Calculated properties

formula & symmetry & theory & mean electron effective mass [m_e] \\
\hline
ordered AlP$_{0.5}$As$_{0.5}$ & R3m & LDA & 0.32 \\